Calculated properties

r²SCAN predicts that C16 Zr2Ni (I4/mcm) has a DOS(EF)/(mean DOS on the emptier side) of 0.929 and an average density of states on the emptier side of 1.02 per eV per atom.